Simulation summary

We ran transition-state theory on HSE06-D3(BJ)//r²SCAN+rVV10 on H2 adsorbed on methylated amorphous SiO2 (a model of SiOCH), with 2.8 Si-CH3 and 1.4 OH per nm², carrying the product of C-H* + RuO4 → C-(RuO4·H)* (1.45 nm² cell) (remark: not checked against measurements; one patch of a glass that a learned potential made; the slab may have a lower form) and found that its base-10 logarithm of the rate constant for desorption of the intact molecule in s⁻¹ at 450 °C is 13.2.

When tricarbonyl(trimethylenemethane)ruthenium adsorbed on a full inhibitor layer of (dimethylamino)trimethylsilane (bound by SiMe3(NMe2) + H* → SiC3H9* + C2H7N; 2.5 per nm²) on amorphous HfO2 with 6.7 OH per nm² (1.19 nm² cell) is calculated with transition-state theory on rev-vdW-DF2//r²SCAN+rVV10 (remark: not checked against measurements; one patch of a glass that a learned potential made; with estimated vibrations), the base-10 logarithm of the rate constant for desorption of the intact molecule in s⁻¹ at 150 °C is 12.2.